Task: estimate the RPBE//rev-vdW-DF2 result for the elementary step CH3CHCHCH2* + * → CH2CHCHCH2* + H* on Ir(111) (remark: not checked against measurements).
Answer: ΔE_rxn (species adsorbed separately) 0.00 eV

Task: estimate the r²SCAN+rVV10 result for Hf(MeCp)2Me(OMe) adsorbed on amorphous Si2N2O with 1.7 NH2, 3.4 OH and 3.4 NH per nm² (molecular adsorption, coverage 0.85 nm⁻²) (remark: not checked against measurements; one small patch, and a learned potential made the glass; the surface is metastable, as it has a lower form).
Answer: electronic adsorption energy ΔE_ads, exothermic negative -1.10 eV

Q: What does r²SCAN+rVV10 give for a surface Al atom (bonded to 3 N and F; 1.8 Å below the adsorbate-free surface's top heavy atom) beside reacted AlCl3 (split into AlCl2 (on Al and F) and Cl (on Al)) on partially F-terminated AlN(0001) (three F to every four top Al atoms) (areal coverage of 1.00 per square nanometer) (remark: the slab has an unscreened polarization field; other products may be lower)?
A: The shortest Al-N bond distance is 1.86 Å, the maximum bond distance r_max(Al–N) is 1.91 Å and the bonded Al–F distance is 1.93 Å.

Q: What does r²SCAN on HSE06 geometries give for iron incorporated on the aluminum sublattice in corundum (Al2O3) (charge 0, spin 5/2, about C3 symmetry, nucleus: Al with 6 O at 1.84 to 1.97 Å, 3.22 Å from the atom with the most spin, mean of 3 alike) (remark: the isotropic part lacks core polarization)?
A: The a_iso(²⁷Al) is 0.98 MHz and the ²⁷Al anisotropic hyperfine constant b (A∥ = a + 2b) is 0.64 MHz.

Q: What does ωB97M-V/SMD//B3LYP-D4 with no outer waters give for a molecule of NH2OH in an aqueous environment (singlet, protonated at O on N; ligand, in any protonation state: hydroxylamine)?
A: The intrinsic atomic orbital (IAO) charge of the most negative donor atom is -0.55 e and the charge of the most positive hydrogen atom in the intrinsic atomic orbital basis is 0.421 e.

Task: estimate the r2SCAN result for O-deficient, Lu-doped monoclinic ZrO2 (P21/c), 6.25% of cation sites holding Lu and 1.56% of O sites empty for charge neutrality (zero external stress, random alloy modelled by one Zr30Lu2O63 SQS) (remark: not checked against measurements).
Answer: calculated electronic band gap (counting any defect levels) 3.97 eV

Q: What does r²SCAN+rVV10 on r²SCAN geometries give for an excess Al atom in a SiC:H dielectric with 42% H (ground-state site in each structural model, averaged over models) (remark: not checked against measurements; the glass is a bond-switching model)?
A: The (0/+) CTL above the VBM is 1.25 eV.

Q: What does rev-vdW-DF2 give for the reaction CH2C* → CHC* + H* on Si-terminated Mo3Si(110) (remark: this method missed its lab check)?
A: The reaction barrier measured from the adsorbed reactant is 1.10 eV.